Computed values

| Compound | Case | Method | Remark | Si 2p3/2 core-electron binding energy shift (ΔCEBE) relative to Si attached to 2 N and 2 C in gaseous (Me2N)2SiMe2 [eV] | Initial-state part of the Si 2p3/2 shift (relative to Si bonded to 2 N and 2 C in gaseous SiMe2(NMe2)2) [eV] | Final-state (screening) part of the Si 2p3/2 shift (relative to Si bonded to 2 N and 2 C in gaseous SiMe2(NMe2)2) [eV] |
|---|---|---|---|---|---|---|
| F-terminated amorphous HfO2 (6.7 F nm⁻²) | Si atom (bonded to 2 N and 2 C) of intact adsorbed SiMe2(NMe2)2, adsorption density 0.84 nm⁻² | r2SCAN ΔSCF on r2SCAN+rVV10 geometries | not checked against measurements; one small patch, and a learned potential made the glass; the surface is metastable, as it has a lower form | 1.55 | 2.58 | -1.03 |